First-principles data

We ran HSE on the (100) surface of LaZnRhGe<sub>2</sub> (I-4m2) (6.2 Å thick layer) and found that its density of states within about 0.2 eV of the Fermi level is 0.492 states/eV per atom. We ran r²SCAN on the (110) surface of MoPt2 (Immm) (6.8 Å film) and found that its density of states within about 0.2 eV of the Fermi level is 0.779 states/eV per atom. When the (10-10) surface of Mg3RhAg2 (P-3m1) (11.8 Å film) is calculated with HISS, the density of states within about 0.2 eV of the Fermi level is 0.295 states/eV per atom. When the (10-10) surface of AuCu<sub>5</sub> (P-62m) (3.9 Å thick layer) is calculated with GGA-PBEsol (remark: doubtful), the density of states within about 0.2 eV of the Fermi level is 0.334 states/eV per atom.